DFT results

| Formula | Symmetry | Theory | net magnetic moment μ [Bohr magnetons per atom] |
|---|---|---|---|
| cubic Ba2RuCoO6 | #225 | MVS | 0.7 |